{"compound": "Si_W point defect in suspended monolayer 2H-WS2", "method": "rev-vdW-DF2", "remark": "not checked against measurements", "formation energy when neutral (from diamond-structure Si and bcc W) [eV]": 4.18}
{"compound": "H on Te's site in free-standing monolayer 2H-MoTe2", "method": "HSE06", "remark": "not checked against measurements", "E_f(q = 0), H2 gas and solid Te references [eV]": 1.97}
{"compound": "Zr substituting for Hf in free-standing monolayer 1T-HfS2", "method": "HSE06", "remark": "not checked against measurements", "formation energy when neutral (from hcp Zr and hcp Hf) [eV]": 0.03}
{"compound": "W_Mo point defect in suspended monolayer 2H-MoS2", "method": "rev-vdW-DF2", "remark": "not checked against measurements", "neutral formation energy from bcc W and bcc Mo [eV]": 0.17}
{"compound": "Co_Se point defect in suspended monolayer 2H-MoSe2", "method": "r²SCAN+rVV10", "remark": "not checked against measurements", "formation energy when neutral (from hcp Co and solid Se) [eV]": 3.90}
{"compound": "Cr_W point defect in suspended monolayer 2H-WSe2", "method": "r²SCAN+rVV10", "remark": "not checked against measurements", "neutral formation energy from bcc Cr and bcc W [eV]": 0.60}
{"compound": "isolated Hf adatom on an unsupported hBN monolayer", "method": "r²SCAN+rVV10", "remark": "not checked against measurements", "neutral formation energy referenced to hcp Hf [eV]": 5.82}
{"compound": "gold atom replacing selenium in a free-standing InSe monolayer", "method": "rev-vdW-DF2", "remark": "a lower bound, as the guest's own compounds aren't counted; not checked against measurements", "formation energy of the neutral defect under In-rich conditions, with μ_Au referenced to fcc Au [eV]": 1.62, "formation energy of the neutral defect under Se-rich conditions, with μ_Au referenced to fcc Au [eV]": 2.51}
{"compound": "OH group replacing one Se atom in a suspended 1T-HfSe2 monolayer", "method": "r²SCAN+rVV10", "remark": "depends on the cell's size; not checked against measurements", "formation energy when neutral (from O2 gas, H2 gas and solid Se) [eV]": -1.89}